Calculated properties

With r2SCAN with semicore states, we obtain for an O atom (bonded to 3 In and 1 Zn at 2.07 to 2.46 Å) in amorphous In-Zn oxide (In:Zn = 5:1) (defect-free, quenched sample 3) (remark: such values missed their lab check; a learned potential made the glass; the sign means little, as η is near 1) a ¹⁷O QCC (C_Q) of -3.08 MHz.